DFT (r2SCAN) run on CaCd₂In (Fm-3m) (remark: doubtful) finished: mean Fermi velocity = 10.93 10⁵ m/s